Calculated properties

Compound & Symmetry & Case & Theory & Magnetic moment [μB per atom] \\
\hline
erbium scandium indium nitride ErSc$_3$In$_2$N$_6$ & P3m1 & - & hybrid DFT (HSE06) & 0.25 \\
Co3GeAl2 & P4/mmm & - & PBEsol+SOC & 0.22 \\
MnNb$_2$O$_6$ (manganese niobate) & C2/m & - & hybrid DFT (HSE06) & 0.56 \\
Ga$_2$NiFe$_5$ & I4/mmm & -1% (100) biaxial strain & optB86b-vdW & 1.47 \\
Al$_2$RhTi & I4/mmm & at p = 4.5 GPa & HISS & 0.29 \\
Mn$_4$CdMgTe$_6$ & P3m1 & fixed MgCdZn$_4$Te$_6$ cell & DFT (r2SCAN) & 1.67 \\
VCo & Pm-3m & - & HISS & 1.02 \\
tetragonal Ag$_2$CdVTe$_4$ & I-42m & uniaxial strain ε = -0.5% along [001] & hybrid DFT (HSE06) & 0.13 \\